Simulation summary

1. Zr5Al3N (space group P63/mcm), (21-30) surface: DFT (PBEsol) surface energy per unit area 1.97 J m⁻²
2. (114) Co2HfB2 surface (space group I4/mmm), no spin: r2SCAN meta-GGA surface energy per unit area 3.02 J m⁻²
3. Mn4Si7 (space group P-4c2), (112) surface: r2SCAN meta-GGA surface energy per unit area 1.89 J m⁻²
4. (010) β-thallium(I) orthovanadate surface: r2SCAN meta-GGA surface energy per unit area 0.28 J m⁻²